Computed values

We ran SevenNet-l3i5 (machine-learned potential) on KLiTa2O6 (space group R3) (-0.75% biaxial strain in the (0001) plane) and found that its total energy per atom referenced to zero strain is 0.716 meV per atom and its mean in-plane normal stress in the tension-positive convention is -1.171 GPa.
When CdI2-type iron(II) bromide (under uniaxial strain of -2% in the [11-20] direction) is calculated with r2SCAN+rVV10, the average DOS within approximately ±0.2 eV of the Fermi level is 0.787 states/eV per atom, the average Fermi velocity is 1.603 10⁵ m/s, the spin polarization around the Fermi energy is -100 % and the maximum local spin moment is 3.573 μB. When unstrained FeBr2 (P-3m1) is measured, the ordered moment is 4.2 μB (for Fe, 4.2 K).
We ran PBEsol on ordered MgS0.75Te0.25 (space group P3m1) and found that its mass density is 2.677 g/cm3, its mean nearest-neighbour (NN) spacing is 2.481 Å, its length of lattice vector a is 4.139 Å, its unit-cell parameter c is 13.42 Å and its Mg-site bond length averaged over the 4 nearest neighbours is 2.536 Å.
We ran rigid-ion Morse (force field) on rutile titanium dioxide (space group P42/mnm) (under uniaxial strain of +2% in the [100] direction) and found that its total energy per atom referenced to zero strain is 3.315 meV per atom and its axial stress under uniaxial loading (tensile positive) is 5.063 GPa.
We ran PBEsol on In4Ga2PAs5 (space group C2) (-0.75% biaxial strain in the (001) plane) and found that its maximum first-shell bond length around arsenic is 2.616 Å and its strain perpendicular to the (001) plane is 0.821 %.
We ran PBEsol on Li3TiAl2O6 (space group C2/m) and found that its mass density is 3.561 g/cm3, its mean nearest-neighbour (NN) spacing is 1.967 Å, its length of lattice vector a is 4.976 Å, its b is 8.615 Å, its unit-cell parameter c is 5.038 Å and its angle β between the conventional lattice vectors a and c is 109.2 degrees.
We ran MACE-MPA-0 (machine-learned potential) on SiGe (space group P3m1) and found that its bulk modulus B0 is 77 GPa.
When BaAl2ZrO6 (space group P4/mmm) is calculated with r²SCAN, the calculated direct band gap is 2.543 eV.
When HfSnS4 (space group P2/m) (biaxially strained by -1.5% in the (100) plane) is calculated with PBE+D3(BJ), the length of lattice vector a is 5.848 Å, the b is 3.570 Å, the unit-cell parameter c is 6.263 Å, the mass density is 5.405 g/cm3, the mean nearest-neighbour (NN) spacing is 2.535 Å and the shortest S–neighbor distance in the first coordination shell is 2.527 Å.
When a freestanding sheet of VW2S5Se is calculated with PBE (remark: doubtful), the vacuum work function is 5.54 eV.
When AlB3As4 (space group Imm2) is calculated with HSE06@PBE, the calculated bandgap is 0.89 eV.
We ran PBEsol on ZnSnO3 (zinc metastannate) (space group C2/m) and found that its length of lattice vector a is 11.13 Å, its b is 3.219 Å, its unit-cell parameter c is 8.184 Å, its mass density is 5.709 g/cm3, its mean nearest-neighbour (NN) spacing is 1.982 Å and its angle β between the conventional lattice vectors a and c is 112.9 degrees.
When yttrium hafnate pyrochlore is calculated with MACE-MPA-0 (machine-learned potential), the atomic volume is 13.2 Å³/atom.
When ordered Sn0.75Si0.25O2 (space group C2/m) is calculated with PBE (remark: doubtful), the static εr is 14.7.
When ZrTiS4 (space group P-4m2) (at 12 GPa) is calculated with HSE06+D3(BJ), the calculated bandgap is 0.65 eV.
We ran PBEsol on Mn3SnC (space group Pm-3m) and found that its formation energy is -0.08 eV atom⁻¹.